Computed values

non-crystalline silicon oxycarbide containing 9 atom % C but no H (simulation cell Si42C10O64), one CO2 molecule, bottleneck geometry for a single cell: centre to nearest atom of the empty glass 2.43 Å, ring composition 9 Si and 9 O, shortest guest–glass separation C···O 2.52 Å by r²SCAN on r²SCAN+rVV10 geometries (remark: not checked against measurements; the glass is a bond-switching model; for the intact gas, which may also react with the glass) => gas permeation barrier, taken as the maximum insertion energy along the easiest path through the glass with respect to the free gas 0.46 eV, overall diffusion barrier along the optimal minimum-energy path (MEP) through the glass, referenced to the lowest-energy site 0.69 eV